| Compound | Case | Functional | Remark | Result |
|---|---|---|---|---|
| amorphous ternary oxide containing indium and zinc in a mole ratio of 1 to 1 | O atom (bonded to 1 In and 3 Zn at 1.93 to 2.25 Å), quenched structure 3, no defects | r2SCAN with semicore states | such values missed their lab check; a learned potential made the glass | quadrupole coupling C_Q of ¹⁷O 2.55 MHz |
| InGaZnO$_4$ (amorphous, low density, 4.75 g/cm³) | O atom (bonded to 1 In and 2 Zn; 3.43 Å from the defect) at an O vacancy (charge 0; the missing O was bonded to 2 In and 1 Zn; nearest metals In at 2.1 Å, In at 2.2 Å, Zn at 2.5 Å, Zn at 2.8 Å and Zn at 3.6 Å) | HSE06 on r2SCAN geometries | such values missed their lab check; a learned potential made the glass | quadrupole coupling C_Q of ¹⁷O 5.64 MHz |
| amorphous In-Ga-Zn oxide (In:Ga:Zn = 5:1:6) | O atom (bonded to 4 In; 3.92 Å from the defect) at an O vacancy holding one H (charge -1; as H on metal; the missing O was bonded to 2 In and 2 Zn; nearest metals Zn at 1.9 Å, In at 2.1 Å, In at 2.1 Å, Zn at 2.5 Å and In at 3.2 Å) | r2SCAN | such values missed their lab check; a learned potential made the glass; it may ionize in a larger cell; metals trap two of the electrons, and in HSE06 such forms are almost never as stable as charge +1 | quadrupole coupling C_Q of ¹⁷O -1.67 MHz; field-gradient asymmetry η 0.83 |
| amorphous In-Ga oxide (In:Ga = 3:1) | O atom (bonded to 4 In at 2.12 to 2.28 Å), defect-free, quenched sample 1 | r2SCAN with semicore states | such values missed their lab check; a learned potential made the glass | quadrupole coupling C_Q of ¹⁷O -2.24 MHz |
| amorphous In$_2$O$_3$ | O atom (bonded to 3 In; 2.79 Å from the defect) at interstitial H (charge -1; as a hydroxyl; nearest metals In at 2.6 Å, In at 2.7 Å, In at 2.7 Å, In at 3.2 Å and In at 3.2 Å) | r2SCAN | such values missed their lab check; a learned potential made the glass; it may ionize in a larger cell; metals trap two of the electrons, and in HSE06 such forms are almost never as stable as charge +1; includes a lasting rearrangement of the glass | quadrupole coupling C_Q of ¹⁷O 4.43 MHz; field-gradient asymmetry η 0.59 |
| amorphous In-Ga-Zn oxide (In:Ga:Zn = 2:1:1) | O atom (bonded to 1 In, 1 Ga and 1 Zn; to 2 In, 1 Ga and 1 Zn without the defect; 2.84 Å from the defect) at an O vacancy (charge 0; the missing O was bonded to 3 In and 1 Zn; nearest metals Zn at 1.7 Å, In at 1.8 Å, In at 2.2 Å, In at 2.6 Å and Zn at 3.5 Å) | LAK on r2SCAN geometries | such values missed their lab check; a learned potential made the glass | quadrupole coupling C_Q of ¹⁷O 4.37 MHz |
| amorphous In-Ga-Zn oxide (In:Ga:Zn = 1:3:2) | O atom (bonded to 1 In, 1 Ga and 2 Zn; 3.06 Å from the defect) at interstitial H (charge -1; as H on metal; nearest metals Ga at 1.5 Å, Zn at 2.6 Å, Ga at 3.0 Å, Ga at 3.0 Å and Ga at 3.1 Å) | HSE06 on r2SCAN geometries | such values missed their lab check; a learned potential made the glass; usually not the lowest form at this charge; the sign means little, as η is near 1 | quadrupole coupling C_Q of ¹⁷O -2.61 MHz |
| amorphous In-Ga-Zn oxide (In:Ga:Zn = 4:2:3) | O atom (bonded to 2 In, 1 Ga and 1 Zn; to 2 In, 2 Ga and 1 Zn without the defect; 2.35 Å from the defect) at an O vacancy (charge 0; the missing O was bonded to 2 In and 1 Ga; nearest metals Ga at 1.4 Å, In at 1.8 Å, In at 2.3 Å, Zn at 2.7 Å and Zn at 3.4 Å) | LAK on r2SCAN geometries | such values missed their lab check; a learned potential made the glass | quadrupole coupling C_Q of ¹⁷O 2.24 MHz |
| a-In–Ga–Zn–O with cation ratio In:Ga:Zn = 3:1:2 | O atom (bonded to 3 In and 1 Zn; 3.89 Å from the defect) at interstitial H (charge +1; as a hydroxyl; nearest metals Zn at 2.3 Å, Zn at 2.4 Å, In at 2.6 Å, In at 2.6 Å and In at 2.8 Å) | LAK on r2SCAN geometries | such values missed their lab check; a learned potential made the glass | quadrupole coupling C_Q of ¹⁷O -1.86 MHz |
| a-In–Ga–Zn–O with cation ratio In:Ga:Zn = 2:1:2 | O atom (bonded to 2 In and 1 Zn; 3.57 Å from the defect) at an O vacancy holding one H (charge +1; as H on metal; the missing O was bonded to 3 In and 1 Zn; nearest metals Zn at 1.8 Å, In at 2.2 Å, In at 2.4 Å, In at 2.6 Å and In at 3.2 Å) | r2SCAN | such values missed their lab check; a learned potential made the glass | quadrupole coupling C_Q of ¹⁷O 5.57 MHz; field-gradient asymmetry η 0.42 |
| amorphous ternary oxide containing indium and gallium in a mole ratio of 2 to 1 | O atom (bonded to 3 In and 1 Ga; 2.55 Å from the defect) at interstitial H (charge -1; as H on metal; nearest metals In at 1.8 Å, In at 2.2 Å, In at 2.5 Å, In at 3.0 Å and In at 3.2 Å) | r2SCAN | such values missed their lab check; a learned potential made the glass; usually not the lowest form at this charge; includes a lasting rearrangement of the glass | quadrupole coupling C_Q of ¹⁷O -3.39 MHz; field-gradient asymmetry η 0.15 |
| amorphous Ga2O3 | O atom (bonded to 3 Ga; 3.40 Å from the defect) at interstitial H (charge -1; as H on metal; nearest metals Ga at 1.5 Å, Ga at 2.9 Å, Ga at 2.9 Å, Ga at 3.0 Å and Ga at 3.3 Å) | HSE06 on r2SCAN geometries | such values missed their lab check; a learned potential made the glass; usually not the lowest form at this charge | quadrupole coupling C_Q of ¹⁷O 6.15 MHz |
| a-In–Ga–Zn–O with cation ratio In:Ga:Zn = 3:2:1 | O atom (bonded to 3 In at 2.02 to 2.26 Å), quenched structure 2, no defects | HSE06 on r2SCAN geometries | such values missed their lab check; a learned potential made the glass | quadrupole coupling C_Q of ¹⁷O 4.50 MHz |
| a-In–Ga–Zn–O with cation ratio In:Ga:Zn = 1:1:2 | O atom (bonded to 1 In and 3 Zn; 3.50 Å from the defect) at an O vacancy holding one H (charge +1; as H on metal; the missing O was bonded to 1 In, 1 Ga and 2 Zn; nearest metals Zn at 1.6 Å, In at 2.0 Å, Ga at 2.5 Å, Zn at 3.1 Å and Zn at 3.3 Å) | LAK on r2SCAN geometries | such values missed their lab check; a learned potential made the glass; includes a lasting rearrangement of the glass | quadrupole coupling C_Q of ¹⁷O -1.36 MHz |
| amorphous ternary oxide containing indium and gallium in a mole ratio of 1 to 1 | O atom (bonded to 2 In and 1 Ga; 2.52 Å from the defect) at interstitial H (charge -1; as H on metal; nearest metals Ga at 1.7 Å, Ga at 2.2 Å, In at 2.3 Å, In at 2.9 Å and Ga at 3.1 Å) | LAK on r2SCAN geometries | such values missed their lab check; a learned potential made the glass; usually not the lowest form at this charge; includes a lasting rearrangement of the glass | quadrupole coupling C_Q of ¹⁷O 3.34 MHz |
| a-In–Ga–Zn–O with cation ratio In:Ga:Zn = 3:1:1 | O atom (bonded to 3 In at 2.08 to 2.16 Å), quenched structure 3, no defects | r2SCAN with semicore states | such values missed their lab check; a learned potential made the glass | quadrupole coupling C_Q of ¹⁷O 5.25 MHz |
| a-In–Ga–Zn–O with cation ratio In:Ga:Zn = 1:4:1 | O atom (bonded to 3 Ga at 1.83 to 1.96 Å), quenched structure 2, no defects | HSE06 on r2SCAN geometries | such values missed their lab check; a learned potential made the glass | quadrupole coupling C_Q of ¹⁷O 5.32 MHz |
| amorphous In-Ga-Zn oxide (In:Ga:Zn = 5:1:3) | O atom (bonded to 1 In and 3 Zn; 3.35 Å from the defect) at interstitial H (charge +1; as a hydroxyl; nearest metals Zn at 2.6 Å, In at 2.8 Å, Zn at 2.8 Å, In at 2.9 Å and Ga at 3.0 Å) | LAK on r2SCAN geometries | such values missed their lab check; a learned potential made the glass; includes a lasting rearrangement of the glass | quadrupole coupling C_Q of ¹⁷O 1.83 MHz |
| amorphous ternary oxide containing gallium and zinc in a mole ratio of 5 to 1 | O atom (bonded to 3 Ga at 1.84 to 1.95 Å), quenched structure 1, no defects | HSE06 on r2SCAN geometries | such values missed their lab check; a learned potential made the glass | quadrupole coupling C_Q of ¹⁷O 5.48 MHz |
| amorphous ternary oxide containing gallium and zinc in a mole ratio of 2 to 1 | O atom (bonded to 2 Ga and 1 Zn; 3.95 Å from the defect) at interstitial H (charge +1; as a hydroxyl; nearest metals Zn at 2.2 Å, Zn at 2.4 Å, Zn at 2.5 Å, Ga at 2.7 Å and Zn at 2.9 Å) | r2SCAN | such values missed their lab check; a learned potential made the glass | quadrupole coupling C_Q of ¹⁷O 5.63 MHz; field-gradient asymmetry η 0.67 |
| a-In–Ga–Zn–O with cation ratio In:Ga:Zn = 1:2:1 | O atom (bonded to 1 In, 1 Ga and 1 Zn; 2.55 Å from the defect) at an O vacancy holding one H (charge -1; as H on metal; the missing O was bonded to 3 Ga; nearest metals In at 1.6 Å, Zn at 1.7 Å, In at 2.6 Å, Ga at 2.7 Å and Zn at 3.9 Å) | LAK on r2SCAN geometries | such values missed their lab check; a learned potential made the glass; metals trap two of the electrons, and in HSE06 such forms are almost never as stable as charge +1; the sign means little, as η is near 1 | quadrupole coupling C_Q of ¹⁷O 4.85 MHz |
| a-In–Ga–Zn–O with cation ratio In:Ga:Zn = 2:2:1 | O atom (bonded to 1 In and 2 Ga at 1.85 to 2.15 Å), quenched structure 4, no defects | r2SCAN with semicore states | such values missed their lab check; a learned potential made the glass | quadrupole coupling C_Q of ¹⁷O 5.77 MHz |
| a-In–Ga–Zn–O with cation ratio In:Ga:Zn = 10:1:1 | O atom (bonded to 3 In; 3.47 Å from the defect) at an O vacancy (charge +2; the missing O was bonded to 3 In; nearest metals In at 1.9 Å, In at 2.2 Å, In at 2.6 Å, In at 3.5 Å and In at 3.7 Å) | r2SCAN | such values missed their lab check; a learned potential made the glass; the structure isn't a minimum in HSE06; includes a lasting rearrangement of the glass | quadrupole coupling C_Q of ¹⁷O 4.40 MHz; field-gradient asymmetry η 0.72 |
| amorphous Ga-Zn oxide (Ga:Zn = 1:5) | O atom (bonded to 1 Ga and 2 Zn; to 1 Ga and 3 Zn without the defect; 2.64 Å from the defect) at an O vacancy (charge +2; the missing O was bonded to 1 Ga and 3 Zn; nearest metals Zn at 2.3 Å, Zn at 2.4 Å, Ga at 2.7 Å, Zn at 2.7 Å and Zn at 3.2 Å) | LAK on r2SCAN geometries | such values missed their lab check; a learned potential made the glass | quadrupole coupling C_Q of ¹⁷O 4.89 MHz |
| amorphous ternary oxide containing indium and zinc in a mole ratio of 5 to 1 | O atom (bonded to 4 In; 3.90 Å from the defect) at an O vacancy (charge +2; the missing O was bonded to 4 In; nearest metals In at 2.1 Å, In at 2.2 Å, In at 2.3 Å, In at 2.3 Å and In at 3.4 Å) | LAK on r2SCAN geometries | such values missed their lab check; a learned potential made the glass; includes a lasting rearrangement of the glass | quadrupole coupling C_Q of ¹⁷O -1.31 MHz |